Simulation summary

crystal & space group & functional & ρλ along the worst axis [×10⁻¹⁶ Ω m²] \\
\hline
Bi₅Au₆ & Cmmm, #65 & r2SCAN & 18.0 \\
Ga₃RhLa₃Si₂ & P6̄2m, #189 & r2SCAN & 46.7 \\
W₂Hf₂C₃ & C2/m, #12 & r2SCAN & 18.5 \\
Zr5Ni2Al & I4/mmm & r2SCAN & 40.0 \\